## TiSiC2 [P3m1, #156], biaxial ε∥ = -0.75%, (0001) plane
PBEsol results
wavenumber of the lowest-lying optical phonon at the Brillouin zone centre (negative if imaginary): 194.9 1/cm

## Cd2Hg6S5Se3 [P3m1]
PET-OMat-S (machine-learned potential) results
wavenumber of the lowest-lying optical phonon at the Brillouin zone centre (negative if imaginary): 14.16 1/cm

## InGa3As3Sb [Cm, #8]
GFN1-xTB (tight binding) results
wavenumber of the lowest-lying optical phonon at the Brillouin zone centre (negative if imaginary): 22.31 1/cm

## β-elemental tin [I4_1/amd, #141], biaxial ε∥ = -1%, (001) plane
PBEsol results
wavenumber of the lowest-lying optical phonon at the Brillouin zone centre (negative if imaginary): 45.13 1/cm

## Pb2MnBa [I4/mmm, #139]
MACE-MPA-0 (machine-learned potential) results
wavenumber of the lowest-lying optical phonon at the Brillouin zone centre (negative if imaginary): 12.90 1/cm

## Li8PbGeO8 [Amm2]
SevenNet-0 (machine-learned potential) results
wavenumber of the lowest-lying optical phonon at the Brillouin zone centre (negative if imaginary): 80.59 1/cm

## Al9Co2K [P6/mmm, #191]
MACE-MPA-0 (machine-learned potential) results
wavenumber of the lowest-lying optical phonon at the Brillouin zone centre (negative if imaginary): 96.89 1/cm

## wurtzite indium monoarsenide [P6_3mc, #186]
GFN1-xTB (tight binding) results
wavenumber of the lowest-lying optical phonon at the Brillouin zone centre (negative if imaginary): 15.28 1/cm

## SrMgS2 [R-3m], -1% uniaxial strain along [11-20]
PBE results
wavenumber of the lowest-lying optical phonon at the Brillouin zone centre (negative if imaginary): 127.1 1/cm

## Co3Cu3Ni2 [P-6m2, #187]
EAM (force field) results
wavenumber of the lowest-lying optical phonon at the Brillouin zone centre (negative if imaginary): -72.37 1/cm

## ScTaFe4 [P63mc]
PET-OMat-S (machine-learned potential) results
wavenumber of the lowest-lying optical phonon at the Brillouin zone centre (negative if imaginary): 78.65 1/cm

## SnSi2O6 [C2, #5]
PET-MAD-S 1.6 (machine-learned potential) results
wavenumber of the lowest-lying optical phonon at the Brillouin zone centre (negative if imaginary): 112.2 1/cm

## LiZnN [F-43m]
PBE+D3 results
wavenumber of the lowest-lying optical phonon at the Brillouin zone centre (negative if imaginary): 390.7 1/cm

## Pt2Li [Fd-3m, #227]
CHGNet 0.3.0 (machine-learned potential) results
wavenumber of the lowest-lying optical phonon at the Brillouin zone centre (negative if imaginary): 23.08 1/cm

## Ga6N5P [Cm]
GFN1-xTB (tight binding) results
wavenumber of the lowest-lying optical phonon at the Brillouin zone centre (negative if imaginary): 57.41 1/cm

## HgCd4Se5 [I-4m2, #119]
Stillinger-Weber (force field) results
wavenumber of the lowest-lying optical phonon at the Brillouin zone centre (negative if imaginary): 46.71 1/cm

## rocksalt tantalum(IV) carbide [Fm-3m, #225], -1.5% axial strain in the [001] direction
PET-MAD-S 1.6 (machine-learned potential) results
wavenumber of the lowest-lying optical phonon at the Brillouin zone centre (negative if imaginary): 507.4 1/cm

## rhombohedral tetraaluminium tricarbide [R-3m, #166], biaxial ε∥ = +4.5%, (11-20) plane
PBEsol results
wavenumber of the lowest-lying optical phonon at the Brillouin zone centre (negative if imaginary): 164.1 1/cm
direction-averaged optical dielectric constant: 8.629
mean long-wavelength refractive index: 2.938
expt.: unstrained Al4C3 (hexagonal, R-3m): refractive index = 2.7 (at 589 nm)

## indium mononitride, biaxial ε∥ = -2.25%, (11-20) plane
PBEsol results
wavenumber of the lowest-lying optical phonon at the Brillouin zone centre (negative if imaginary): 80.89 1/cm

## InGa6As3Sb4 [R3m, #160]
PET-OMat-S (machine-learned potential) results
wavenumber of the lowest-lying optical phonon at the Brillouin zone centre (negative if imaginary): 25.09 1/cm

## MoNbN2 [Pmm2, #25]
PET-OMat-S (machine-learned potential) results
wavenumber of the lowest-lying optical phonon at the Brillouin zone centre (negative if imaginary): 189.2 1/cm

## Al5As2Sb3 [I-4m2, #119], biaxial ε∥ = +1%, (001) plane
SevenNet-l3i5 (machine-learned potential) results
wavenumber of the lowest-lying optical phonon at the Brillouin zone centre (negative if imaginary): 48.51 1/cm

## SnMg4SiO8 [P3m1, #156], +1% axial strain in the [0001] direction
PBEsol results
wavenumber of the lowest-lying optical phonon at the Brillouin zone centre (negative if imaginary): 93.62 1/cm
direction-averaged optical dielectric constant: 3.254
mean long-wavelength refractive index: 1.804
double refraction (ne − no): 0.069

## Mg4ZrN4 [P-43m]
PBE results
wavenumber of the lowest-lying optical phonon at the Brillouin zone centre (negative if imaginary): 205.1 1/cm
direction-averaged optical dielectric constant: 5.841
mean long-wavelength refractive index: 2.417
double refraction (ne − no): 0.000